Calculated properties

[HSE] TiV2Ru (F-43m), neutral vanadium on the Ti site, 32-atom cell: density of states within about 0.4 eV of the Fermi level = 0.911 states/eV per atom
[mBEEF] SiSbSe3, neutral vacant Sb site (Va_Sb) in a sheet, 30-atom cell, from the pure elements (remark: doubtful: it includes the strain energy of another functional's geometry): defect formation energy = 1.76 eV
[r²SCAN] Sc3Ag2RhGe3 (Amm2): energy of formation = -0.74 eV/atom
[vdW-DF-C09] CaMgLaPt2 (F222) (remark: doubtful: it includes the strain energy of another functional's geometry): energy of mixing from Mg2LaPt2 and Ca2LaPt2 in the I4/mmm structure = 6.583 meV/atom